DFT results

With r²SCAN, we obtain for monoclinic Ni$_3$Co$_5$Te$_{16}$ in P2/m a volumetric mass density of 7.65 g cm⁻³, a cohesive energy E$_c$ of 3.24 eV atom⁻¹ and a density of states at the Fermi level of 0.36 per eV per atom.
Calculations on triclinic MgV$_2$Si$_4$O$_{10}$(OH)F in P1 with r2SCAN+U yield a volumetric mass density of 3.10 g cm⁻³ and a ΔE vs. competing phases of 8 meV per atom.
With GGA-PBEsol, we obtain for KZr5Se6 in P-6m2 a volumetric mass density of 6.44 g cm⁻³, a ΔE vs. competing phases of 19 meV per atom and a density of states at the Fermi level of 0.38 per eV per atom.
Calculations on tetragonal Na$_4$Ag$_2$MnCl$_8$ in I4/mmm with r2SCAN+rVV10 yield a volumetric mass density of 3.21 g cm⁻³, a ΔE vs. competing phases of 5 meV per atom and a cohesive energy E$_c$ of 3.31 eV atom⁻¹.
With r2SCAN+rVV10, we obtain for orthorhombic BaSrTa$_2$O$_4$N$_2$ in Pmma a volumetric mass density of 8.43 g cm⁻³, a ΔE vs. competing phases of 5 meV per atom and a cohesive energy E$_c$ of 6.92 eV atom⁻¹.
Calculations on trigonal NaLaSi$_4$ in P-3m1 with r²SCAN yield a volumetric mass density of 3.39 g cm⁻³, a ΔE vs. competing phases of 69 meV per atom, a cohesive energy E$_c$ of 4.26 eV atom⁻¹ and a density of states at the Fermi level of 0.16 per eV per atom.
Calculations on PbHg6Al8Te20 in C2 with r2SCAN+rVV10 yield a volumetric mass density of 5.91 g cm⁻³, a ΔE vs. competing phases of 94 meV per atom and a cohesive energy E$_c$ of 2.82 eV atom⁻¹.
With r²SCAN, we obtain for orthorhombic AlAsO$_4$ in Cmmm a volumetric mass density of 5.13 g cm⁻³, a ΔE vs. competing phases of 11 meV per atom and a cohesive energy E$_c$ of 5.14 eV atom⁻¹. As measured, AlAsO4 (trigonal, P3121) has a density of 3.36 g/cm³ (293 K, X-ray density).
With r²SCAN, we obtain for tetragonal Ag$_3$As$_2$O$_7$ in P-42$_1$m a volumetric mass density of 5.20 g cm⁻³, a ΔE vs. competing phases of 122 meV per atom and a cohesive energy E$_c$ of 3.61 eV atom⁻¹.
With r²SCAN, we obtain for BeSiO3 in Ibam a volumetric mass density of 2.69 g cm⁻³, a ΔE vs. competing phases of 28 meV per atom and a cohesive energy E$_c$ of 6.38 eV atom⁻¹.
Calculations on rhombohedral Hf$_{16}$AgC$_{12}$S$_8$ in R-3m with r²SCAN yield a volumetric mass density of 9.58 g cm⁻³, a ΔE vs. competing phases of 67 meV per atom, a cohesive energy E$_c$ of 7.16 eV atom⁻¹ and a density of states at the Fermi level of 0.14 per eV per atom.
Calculations on cubic Lu$_6$Os$_6$Ga$_{16}$Si in Fm-3m with MS2 yield a volumetric mass density of 11.29 g cm⁻³ and a density of states at the Fermi level of 0.32 per eV per atom.
Calculations on tetragonal Nb$_3$Au in P4/nmm with GGA-PBEsol yield a volumetric mass density of 11.36 g cm⁻³, a ΔE vs. competing phases of 26 meV per atom and a density of states at the Fermi level of 0.84 per eV per atom.
Calculations on tetragonal NaNb$_4$O$_5$Cl in P4/mmm with r²SCAN yield a volumetric mass density of 5.29 g cm⁻³, a ΔE vs. competing phases of 72 meV per atom, a cohesive energy E$_c$ of 6.14 eV atom⁻¹ and a density of states at the Fermi level of 0.15 per eV per atom.
With r2SCAN+rVV10, we obtain for orthorhombic AlPoI in Pnma a volumetric mass density of 5.39 g cm⁻³, a ΔE vs. competing phases of -35 meV per atom and a cohesive energy E$_c$ of 3.06 eV atom⁻¹.
With r²SCAN, we obtain for tetragonal CsPt$_8$Si$_8$ in P4/m a volumetric mass density of 9.77 g cm⁻³, a ΔE vs. competing phases of 42 meV per atom, a cohesive energy E$_c$ of 5.55 eV atom⁻¹ and a density of states at the Fermi level of 0.18 per eV per atom.